Computed values

Calculations on B at the Σ9 (221)[1-10] symmetric tilt grain boundary in bcc W (solute concentration per unit boundary area: 1.11 nm⁻²) with PBEsol (remark: the same calculation in r2SCAN missed its lab check) yield a segregation energy at the most favorable segregation site, referenced to the lowest-energy bulk W site (negative means segregation is favorable) of -3.55 eV.